Calculated properties

compound; space group; system; theory; remark; result
cubic RhRuTiGe; No. 216; in the unit cell of MnRuRhGe; PBEsol+SOC; -; density of states within about 0.2 eV of the Fermi energy 1.175 states/eV per atom
tetragonal ordered Mg0.4Zn0.6Te; No. 119; +1.5% [110] uniaxial strain; DFT (r2SCAN); -; "wavenumber of the lowest-lying optical phonon at the Brillouin zone centre (negative if imaginary) 35.05 cm^-1; ⟨ε∞⟩ 6.551; directionally averaged long-wavelength refractive index 2.559"
NbNiIrPt; Pmmm; -; RPA@PBEsol; doubtful: it includes the strain energy of another functional's geometry; formation energy from the elements -0.51 eV per atom
tetragonal Sr2Ba2As2O; No. 139; -; SevenNet-0 (machine-learned potential); -; volume per atom 30.1 Å³ per atom
full-Heusler GaCo2Fe; -; biaxially strained by +0.8% in the (001) plane; DFT (r2SCAN); -; "density of states within about 0.2 eV of the Fermi energy 0.420 states/eV per atom; mean magnitude of the group velocity on the Fermi surface 4.729 10⁵ m/s; spin polarization near the Fermi level -12.48 %; largest local magnetic moment (spin contribution) 2.967 Bohr magnetons; strain energy Es 1.290 meV/atom; average in-plane normal stress (+ tensile, − compressive) 2.063 GPa"
tetragonal AlCaSr2; No. 99; -; hybrid DFT (HSE06); -; "density of states within about 0.2 eV of the Fermi energy 0.642 states/eV per atom; arithmetic mean of the Voigt and Reuss shear moduli 13.60 GPa; VRH Young's modulus 33.08 GPa; elastic tensor component C11 37.81 GPa; elastic tensor component C12 8.15 GPa; elastic tensor component C13 14.00 GPa"
monoclinic Al6C3Te2S; No. 5; -; DFT (LDA); doubtful: it includes the strain energy of another functional's geometry; formation energy from the elements -0.19 eV per atom
Ti2N2O; Cmc21; -; DFT-PBEsol; -; volume per atom 16.2 Å³ per atom
tetragonal ScNaO2; No. 122; -; AK13; -; "⟨ε∞⟩ 2.808; directionally averaged long-wavelength refractive index 1.676; birefringence (ne − no) 0.057"
tetragonal GaRu2W; No. 123; -; hybrid DFT (HSE06); -; Debye temperature from elastic constants 414.5 K
LaHgSi; P63/mmc; -; DFT-PBEsol; -; "elastic tensor component C33 105.5 GPa; elastic tensor component C44 54.33 GPa; Poisson's ratio (Voigt–Reuss–Hill average) 0.242; aggregate compressional wave velocity VP 4.216 km/s; aggregate shear-wave velocity VS 2.459 km/s; Debye temperature from elastic constants 281.6 K"
rhombohedral ZnLiAs; No. 166; -; BEEF-vdW; -; reciprocal of the direction-averaged inverse hole effective mass 0.161 m_e